{"compound": "Al3SbAs2", "space_group": "I-4m2", "method": "PBEsol", "remark": "doubtful", "low-frequency dielectric constant": 13}
{"compound": "Cd2ZnTe3", "space_group": "I-4m2", "method": "PBEsol", "remark": "doubtful", "low-frequency dielectric constant": 12}
{"compound": "ordered Mg0.5Zn0.5Se", "space_group": "R-3m", "method": "PBEsol", "remark": "doubtful", "low-frequency dielectric constant": 36}
{"compound": "Ca2AsBr", "space_group": "R-3m", "method": "PBEsol", "low-frequency dielectric constant": 14}
{"compound": "half-Heusler HfPtGe", "method": "PBEsol", "remark": "doubtful", "low-frequency dielectric constant": 20}
{"compound": "MgInAlO4", "space_group": "R3m", "method": "PBEsol", "low-frequency dielectric constant": 9}
{"compound": "TiSi3C4", "space_group": "P-4m2", "method": "PBEsol", "remark": "doubtful", "low-frequency dielectric constant": 15}
{"compound": "spinel-type Li2MoO4", "lab value": "Li2MoO4 (R-3): static permittivity 5.5 (ceramic, at microwave frequency)", "method": "PBEsol", "low-frequency dielectric constant": 11}